First-principles data

At the r2SCAN+rVV10 level, the 2D heterostructure SrFI/CdPSe3 shows an interfacial binding energy (E_b) of 10.0 meV/Å^2, an interlayer spacing of 3.75 angstrom and an interface dipole of -0.0266 eV.
According to r2SCAN+rVV10, the 2D heterostructure Mo0.5W0.5Se2/GeBi2Te4 has an interfacial binding energy (E_b) of 15.6 meV/Å^2, an interlayer spacing of 3.60 angstrom and an interface dipole of 0.000161 eV.